Computed values

Ruddlesden-Popper Fe3O10Sr4 / r2SCAN+U / formation energy from the elements: -2.36 eV/atom